Calculated properties

Compound; Case; Method; Remark; Result
amorphous 5:1:3 indium-gallium-zinc oxide; "Ga atom (bonded to 4 O; 3.70 Å from the defect) at an O vacancy with one H 2.4 Å away (charge -1; as H on metal; the missing O was bonded to 2 In, 1 Ga and 1 Zn; the metals nearest to the vacant site are In at 1.5 Å, In at 1.8 Å, Zn at 2.6 Å, Ga at 2.9 Å and Zn at 3.7 Å)"; HSE06 on r2SCAN geometries; "such values missed their lab check; a learned potential made the glass; it may ionize in a larger cell; metals trap two of the electrons, and in HSE06 such forms are almost never as stable as charge +1"; C_Q (e²qQ/h) of ⁷¹Ga -8.8 MHz
a 6-layer stack of BN in Ab Ca Ab Bc Ab Bc stacking; sites lettered from the bottom, anions in capitals; rev-vdW-DF2; not checked against measurements; calculated electronic band gap 4.17 eV
near-interface H interstitial at HfO2 on GaN(0001); Ga-face (0001) GaN against a-HfO2, interface 1, 1.3 Å into the amorphous side, neighbours 1 O (charge +1) or 2 Hf (charge -1); TASK; "one site in one model; one charge is only metastable; the H stays a proton, with its electrons on the stack's own atoms; the same calculation in HSE06 missed its lab check"; (+1/0) charge transition level above the VBM of GaN 4.04 eV
Hf(NMe2)4 adsorbed on fluorinated anatase TiO2(001), with 4.7 terminal F per nm²; molecular adsorbate, areal density 0.78 nm⁻²; r2SCAN+rVV10; "the real surface's reconstruction is left out; at best metastable, as a reacted form is lower in r2SCAN+rVV10"; "shortest Hf_ads–O_surf bond distance 2.13 Å; shortest N_ads–Ti_surf bond distance 2.10 Å; largest Δr(Hf–N) upon adsorption 0.220 Å; largest Δr(C–N) upon adsorption 0.033 Å; largest Δr(C–H) upon adsorption -0.012 Å"
gas-phase dissociative electron attachment e⁻ + SnCl3(hfac) → SnCl2(hfac)⁻ + Cl; hfac: hexafluoroacetylacetonato; ωB97M-V//ωB97X-D3(BJ); not checked against measurements; Eth (thermochemical, 0 K) -0.86 eV
amorphous In-Zn oxide (In:Zn = 1:1); "O atom (bonded to 2 In and 2 Zn; 2.96 Å from the defect) at an O vacancy with one H 2.3 Å away (charge -1; as H on metal; the missing O was bonded to 1 In and 3 Zn; the metals nearest to the vacant site are In at 1.9 Å, Zn at 2.0 Å, Zn at 2.2 Å, Zn at 2.2 Å and In at 3.0 Å)"; r²SCAN; "such values missed their lab check; a learned potential made the glass; it may ionize in a larger cell; metals trap two of the electrons, and in HSE06 such forms are almost never as stable as charge +1"; "C_Q(¹⁷O) 2.95 MHz; electric field gradient asymmetry parameter 0.79"
β-Si3N4(0001) with 6.0 NH2 and 6.0 NH per nm²; "etch step (*N)SiF3 + HCl(g) + H2O(g) → *NH + H2O(g) + SiClF3(g) (HCl breaking the last Si-N back bond, with H2O as the proton's relay; once the site has reacted with 2 HF; the site also has a dative bond), 1.50 nm² cell"; ωB97M-V//r2SCAN+rVV10 with a CCSD(T) cluster correction; "r2SCAN+rVV10 missed its lab check on barriers; a higher saddle may lie on the way; other bonds change too; the by-product is still bonded; the reference surface relaxed to a lower form; the saddle covers only a later part of the step; the saddle covers only part of the step"; backward barrier from the adsorbed product state 1.26 eV
thermal ALD of Ir on Ir(111) from Ir(hfac)(CO)2, then Zn(C2H5)2; doses: 10 Pa for 2 s then 100 Pa for 10 s, with 5 s purges, hfac: hexafluoroacetylacetonate; a mean-field microkinetic model on optB88-vdW//rev-vdW-DF2 (worse than guessing on published processes); "this model missed its lab check; the model has no sink for the precursor's carbon, so any that stays limits growth; self-limited growth, with solid C favoured"; "net growth per cycle (GPC) of Ir at 300 °C 2.3 atoms/nm²; net growth per cycle (GPC) of Ir at 400 °C 1.2 atoms/nm²"